Simulation summary

At the r2SCAN+SOC level, TiMo6Ga [Amm2] shows a formation energy of -0.1 eV per atom.
At the DFT-HSE06 level, IrAlO4 [Cmmm] (remark: doubtful: it includes the strain energy of another functional's geometry) shows a formation energy of -1.6 eV per atom.
At the DFT-HSE06 level, VTaSi [P4/nmm] shows a formation energy of -0.2 eV per atom.
At the r2SCAN+rVV10 level, In4BiSb3S4 [P1] shows a formation energy of -0.5 eV per atom.
At the N12 level, RbK2LaBr6 [R3] shows a formation energy of -1.8 eV per atom.
At the RPA@r2SCAN level, AuInO2 [R-3m] shows a formation energy of -1.2 eV per atom.
According to PET-OMat-S (machine-learned potential), CoIr5Ni3 [P31m] has a formation energy of 0.0 eV per atom.
According to LAK, fluorite cerium(IV) oxide has a formation energy of -3.9 eV per atom. Experiment gives CeO2 (Fm-3m) a formation enthalpy of -1088.7 kJ/mol (298 K).